{"formula": "In2Al4P3Bi3", "sg": "P3m1", "xc": "OFR2", "electronic density of states near the Fermi level (within about 0.4 eV) [states/eV per atom]": 0.142}